LAK with a full core hole on r²SCAN geometries gives an O atom (neighbours Zn at 1.98 Å (which has 5 O), In at 2.13 Å (6 O), In at 2.15 Å (6 O), In at 2.22 Å (7 O)) in amorphous 10:1:1 indium-gallium-zinc oxide (defect-free, quenched sample 3, 1 eV broadening, energy scale calibrated to ZnO's measured peak) (remark: not checked against measurements; a learned potential made the glass) an O K-edge absorption intensity at the top of peak 1 of 2 (as a cross section) of 0.96 Mb and a maximum cross-section σ_max of O K-edge absorption peak 2 of 2 of 0.71 Mb.
r²SCAN with half a core hole predicts that an O atom (neighbours Ga at 1.81 Å (which has 4 O), Zn at 2.01 Å (4 O), In at 2.13 Å (5 O); 2.88 Å from the defect) at an O vacancy (charge 0; the missing O was bonded to 1 In and 2 Ga; nearest metals Ga at 1.5 Å, Ga at 1.7 Å, In at 2.4 Å, In at 3.2 Å and Ga at 3.6 Å) in amorphous InGaZnO4 (cooled at 3 K/ps) (1 eV broadening, energy scale calibrated to ZnO's measured peak) (remark: not checked against measurements; a learned potential made the glass) has an O K-edge absorption intensity at the top of peak 1 of 3 (as a cross section) of 1.09 Mb, a maximum cross-section σ_max of O K-edge absorption peak 2 of 3 of 0.85 Mb and an O K-edge NEXAFS cross section at the 3rd of 3 maxima of 0.44 Mb.
r²SCAN with half a core hole predicts that an O atom (neighbours In at 2.10 Å (which has 6 O), In at 2.12 Å (6 O), In at 2.13 Å (6 O)) in amorphous 4:2:3 indium-gallium-zinc oxide (defect-free, quenched sample 1, 1 eV broadening, energy scale calibrated to ZnO's measured peak) (remark: not checked against measurements; a learned potential made the glass) has an O K-edge absorption intensity at the top of peak 1 of 3 (as a cross section) of 1.14 Mb, a maximum cross-section σ_max of O K-edge absorption peak 2 of 3 of 1.13 Mb and an O K-edge NEXAFS cross section at the 3rd of 3 maxima of 0.40 Mb.
LAK with a full core hole on r²SCAN geometries gives an O atom (neighbours Zn at 2.01 Å (which has 4 O), Ga at 2.06 Å (5 O), Zn at 2.16 Å (5 O), In at 2.21 Å (6 O)) in amorphous 1:3:6 indium-gallium-zinc oxide (defect-free, quenched sample 4, 1 eV broadening, energy scale calibrated to ZnO's measured peak) (remark: not checked against measurements; a learned potential made the glass) an O K-edge absorption intensity at the top of peak 1 of 3 (as a cross section) of 1.24 Mb, a maximum cross-section σ_max of O K-edge absorption peak 2 of 3 of 0.86 Mb and an O K-edge NEXAFS cross section at the 3rd of 3 maxima of 0.55 Mb.
LAK with a full core hole on r²SCAN geometries predicts that an O atom (neighbours In at 2.14 Å (which has 6 O), In at 2.21 Å (6 O), In at 2.31 Å (6 O), In at 2.31 Å (6 O)) in In2O3 in the amorphous phase (defect-free, quenched sample 3, 1 eV broadening, energy scale calibrated to ZnO's measured peak) (remark: not checked against measurements; a learned potential made the glass) has an O K-edge absorption intensity at the top of peak 1 of 2 (as a cross section) of 0.97 Mb and a maximum cross-section σ_max of O K-edge absorption peak 2 of 2 of 0.94 Mb.
r²SCAN with half a core hole predicts that an O atom (of a hydroxyl; neighbours Zn at 2.01 Å (which has 4 O), In at 2.22 Å (6 O), In at 2.37 Å (7 O); H at 0.967 Å; 0.97 Å from the defect) at interstitial H (charge +1; as a hydroxyl; nearest metals Zn at 2.3 Å, In at 2.6 Å, In at 2.7 Å, In at 2.9 Å and In at 2.9 Å) in amorphous 2:1:1 indium-gallium-zinc oxide (1 eV broadening, energy scale calibrated to ZnO's measured peak) (remark: not checked against measurements; a learned potential made the glass) has an O K-edge absorption intensity at the top of peak 1 of 5 (as a cross section) of 1.05 Mb, a maximum cross-section σ_max of O K-edge absorption peak 2 of 5 of 1.04 Mb, an O K-edge NEXAFS cross section at the 3rd of 5 maxima of 1.10 Mb, a photoabsorption cross-section σ at O K-edge peak 4 of 5 of 1.02 Mb and a photoabsorption cross-section σ at O K-edge peak 5 of 5 of 0.57 Mb.
r²SCAN with a full core hole predicts that the mean spectrum of 8 random O atoms in amorphous In-Ga-O with In:Ga = 3:1 (defect-free, quenched sample 2, 1 eV broadening, energy scale calibrated to ZnO's measured peak) (remark: not checked against measurements; a learned potential made the glass) has an O K-edge absorption intensity at the top of peak 1 of 2 (as a cross section) of 0.96 Mb and a maximum cross-section σ_max of O K-edge absorption peak 2 of 2 of 0.74 Mb.
r²SCAN with a full core hole predicts that the mean spectrum of 32 random O atoms in amorphous In-Zn-O with In:Zn = 1:3 (defect-free, 1 eV broadening, energy scale calibrated to ZnO's measured peak) (remark: not checked against measurements; a learned potential made the glass) has an O K-edge peak absorption cross section (single peak) of 0.94 Mb.
r²SCAN with half a core hole predicts that an O atom (neighbours Ga at 1.85 Å (which has 4 O), Zn at 1.97 Å (4 O), In at 2.24 Å (6 O), Zn at 2.47 Å (4 O)) in amorphous 5:1:3 indium-gallium-zinc oxide (defect-free, quenched sample 2, 1 eV broadening, energy scale calibrated to ZnO's measured peak) (remark: not checked against measurements; a learned potential made the glass) has an O K-edge absorption intensity at the top of peak 1 of 2 (as a cross section) of 0.93 Mb and a maximum cross-section σ_max of O K-edge absorption peak 2 of 2 of 1.32 Mb.
r²SCAN with half a core hole predicts that an O atom (neighbours Ga at 1.81 Å (which has 4 O), In at 2.11 Å (5 O), In at 2.34 Å (5 O); 2.06 Å from the defect) at an O vacancy (charge +2; the missing O was bonded to 1 In, 1 Ga and 1 Zn; nearest metals Zn at 1.7 Å, Ga at 2.0 Å, In at 2.3 Å, Ga at 2.6 Å and Ga at 2.8 Å) in amorphous 1:3:2 indium-gallium-zinc oxide (1 eV broadening, energy scale calibrated to ZnO's measured peak) (remark: not checked against measurements; a learned potential made the glass) has an O K-edge absorption intensity at the top of peak 1 of 3 (as a cross section) of 1.08 Mb, a maximum cross-section σ_max of O K-edge absorption peak 2 of 3 of 1.05 Mb and an O K-edge NEXAFS cross section at the 3rd of 3 maxima of 0.48 Mb.
r²SCAN with a full core hole predicts that an O atom (of a hydroxyl; neighbours In at 2.27 Å (which has 6 O), In at 2.28 Å (6 O), In at 2.62 Å (6 O); H at 0.972 Å; 0.97 Å from the defect) at interstitial H (charge +1; as a hydroxyl; nearest metals In at 2.6 Å, In at 2.6 Å, In at 3.0 Å, Ga at 3.2 Å and In at 3.8 Å) in amorphous 3:1:1 indium-gallium-zinc oxide (1 eV broadening, energy scale calibrated to ZnO's measured peak) (remark: not checked against measurements; a learned potential made the glass) has an O K-edge absorption intensity at the top of peak 1 of 2 (as a cross section) of 1.93 Mb and a maximum cross-section σ_max of O K-edge absorption peak 2 of 2 of 0.87 Mb.
r²SCAN with half a core hole gives an O atom (neighbours Ga at 1.86 Å (which has 4 O), Ga at 1.92 Å (5 O), Zn at 1.97 Å (4 O)) in amorphous In-Ga-Zn oxide (In:Ga:Zn = 2:1:2) (defect-free, quenched sample 1, 1 eV broadening, energy scale calibrated to ZnO's measured peak) (remark: not checked against measurements; a learned potential made the glass) an O K-edge peak absorption cross section (single peak) of 1.28 Mb.
r²SCAN with a full core hole predicts that an O atom (neighbours Zn at 1.97 Å (which has 4 O), Ga at 1.98 Å (5 O), Zn at 2.01 Å (4 O), Zn at 2.05 Å (4 O)) in amorphous 1:1:4 indium-gallium-zinc oxide (defect-free, quenched sample 2, 1 eV broadening, energy scale calibrated to ZnO's measured peak) (remark: not checked against measurements; a learned potential made the glass) has an O K-edge absorption intensity at the top of peak 1 of 3 (as a cross section) of 1.01 Mb, a maximum cross-section σ_max of O K-edge absorption peak 2 of 3 of 0.83 Mb and an O K-edge NEXAFS cross section at the 3rd of 3 maxima of 0.76 Mb.
LAK with a full core hole on r²SCAN geometries predicts that an O atom (neighbours Ga at 2.02 Å (which has 5 O), In at 2.17 Å (5 O), In at 2.19 Å (6 O), Ga at 2.27 Å (4 O); 2.37 Å from the defect) at an O vacancy (charge 0; the missing O was bonded to 3 In and 1 Ga; nearest metals Ga at 1.8 Å, In at 1.8 Å, In at 2.2 Å, In at 2.5 Å and Ga at 3.3 Å) in amorphous In-Ga-O with In:Ga = 1:1 (1 eV broadening, energy scale calibrated to ZnO's measured peak) (remark: not checked against measurements; a learned potential made the glass) has an O K-edge absorption intensity at the top of peak 1 of 3 (as a cross section) of 0.54 Mb, a maximum cross-section σ_max of O K-edge absorption peak 2 of 3 of 0.88 Mb and an O K-edge NEXAFS cross section at the 3rd of 3 maxima of 0.68 Mb.